Computed values

Within r2SCAN, MgCuAs [Pmmm] is found to have a density of 5.14 g/cm³, an energy above competing phases of 94 meV/atom, a cohesive energy of 3.18 eV/atom and a states at Fermi level of 0.33 per eV per atom.
Ba2CrTaO6 [R3m, #160] was studied in r2SCAN, where its net moment equals 0.00 μB/atom.
Within r2SCAN, Tb6Co2Ga [Immm] is found to have a density of 8.59 g/cm³, an energy above competing phases of 16 meV/atom and a states at Fermi level of 0.62 per eV per atom.
iota-phase Ce7O12 was studied in r2SCAN, where its shear modulus equals 59 GPa and its Young's modulus equals 157 GPa.
Within r2SCAN, CaCo4B [P6/mmm] is found to have a largest atomic moment of 2.09 μB, a magnetisation of 0.00 T, a size of the spin polarisation at Fermi level of 0.0 % and a lead of parallel spins over the best other order of -18 meV per magnetic atom.
Within HSE06, K2CuSb [Cmcm, #63] is found to have a calculated least direct gap of 1.97 eV, a density of 3.30 g/cm³ and an energy above competing phases of -34 meV/atom.
Mn2TlSbTe [P4mm, #99] was studied in r2SCAN, where its volume equals 32.8 Å³/atom.
Within r2SCAN, NaGaSi2O6 [C2/c, #15] is found to have a net moment of 0.00 μB/atom.
Within r2SCAN+U, Ni2CrF6 [P42/mnm] is found to have a density of 4.50 g/cm³ and an energy above competing phases of 97 meV/atom.
Within PBE, BiPd3O4 [Fm-3m, #225] is found to have a density of 8.42 g/cm³, an energy above competing phases of 103 meV/atom, a cohesive energy of 3.83 eV/atom and a states at Fermi level of 0.55 per eV per atom.
V5Sn2Si [I4/mcm, #140] was studied in r2SCAN, where its volume equals 15.9 Å³/atom.
Li2HgCl4 [I-42m, #121] was studied in HSEsol, where its energy of formation equals -1.42 eV/atom.
NdSn4Sb4 [P3m1, #156] was studied in PBEsol, where its energy of formation equals -0.24 eV/atom.
Li2BeH4 [Fd-3m, #227] was studied in r2SCAN, where its calculated least direct gap equals 6.55 eV.
Within r2SCAN, Y2Au5In [P4/mmm] is found to have a bulk modulus of 106 GPa.
Within r2SCAN, NaLiMgO2 [P3m1, #156] is found to have a density of 2.64 g/cm³, an energy above competing phases of 37 meV/atom and a cohesive energy of 4.16 eV/atom.
Within r2SCAN+U, CoF [P1] is found to have a volume of 13.4 Å³/atom.
Within r2SCAN, Ag2CoF6 [Pc, #7] is found to have a calculated band gap of 0.65 eV.
In2Al5P7 [P3, #143] was studied in DD-RSH-CAM with spin-orbit coupling, where its calculated excess of the least direct gap over the band gap by DD-RSH-CAM equals 0.19 eV.
Within r2SCAN, Ni2CoGe [I4/mmm] is found to have a largest atomic moment of 1.69 μB, a magnetisation of 0.67 T, a size of the spin polarisation at Fermi level of 3 % and a lead of parallel spins over the best other order of 9 meV per magnetic atom.
Within r2SCAN+rVV10, Hf5Sn2Te2Se10 [Pm, #6] (nonmagnetic calculation) is found to have a volume of 27.5 Å³/atom.
Within PBEsol, NaNi2AlO6 [C2/m, #12] is found to have an energy of formation of -1.57 eV/atom.
Within DD-r2SCANH with spin-orbit coupling, Li2MgZrO4 [I-4m2, #119] is found to have an excess of the least direct gap over the band gap by DD-r2SCANH of 0.23 eV.
Mg2SnSiP4 [Pm, #6] was studied in r2SCANh, where its energy of formation equals -0.43 eV/atom.
Within HSE06, Y2VO4(AsO4) [I-4m2, #119] is found to have a calculated least direct gap of 5.06 eV.
CdThBr6 [R-3, #148] was studied in r2SCAN+D4, where its net moment equals 0.00 μB/atom.
Within r2SCAN, LiPbBO3 [P-1, #2] is found to have a net moment of 0.00 μB/atom.
Within r2SCAN+rVV10, AgCoCl3 [R32, #155] is found to have an energy of formation of -0.86 eV/atom.
Within PBE, LaBiS3 [Pnma, #62] is found to have a density of 5.78 g/cm³ and a cohesive energy of 4.45 eV/atom.
Na3NbSe4 [P-43m, #215] was studied in HSE06, where its calculated band gap equals 3.26 eV.
K2ZnO2 [Ibam] was studied in HSE06, where its calculated band gap equals 3.71 eV.
Within r2SCAN+U, InCrO3 [Pnma, #62] is found to have a largest altermagnetic splitting of 0.09 eV, a mean altermagnetic splitting of 0.017 eV and a lead of the best altermagnetic order over the best other of 3.1 meV per magnetic atom.